Formula  Space group  Case  Functional  Remark  Result
Si  -  complex of substitutional Ga and a Mn interstitial defect (Ga_Si–Mn_i), lowest-energy structure taken separately for each charge  DFT-HSE06  -  (+/0) CTL above the VBM 0.88 eV; dε(+1/0)/dP, referenced to the VBM -21 meV/GPa; pressure coefficient of EC − ε(+1/0) 3 meV/GPa
ordered Ga0.125Al0.875N  No. 8  S substituting for N (S_N), ordered alloy, Wyckoff position 4b, coordinated by 4 Al at an average distance of 1.89 Å  DFT-HSE06  a lower state may be missing; a less sure level; may be too shallow; the host's gap may be too narrow; this method missed its lab check  (+/0) CTL above the VBM 5.17 eV; (+/0) CTL below the CBM 0.06 eV